Simulation summary

(110)-oriented Cu1 Fe1 O1 surface (space group #129), 8.0 Å film; PBEsol+DMFT (remark: not the ground state); calculated band gap 0.0 eV
TiAl (space group P3m1); HSE12s; density of states within about 0.4 eV of the Fermi level 0.654 states/eV per atom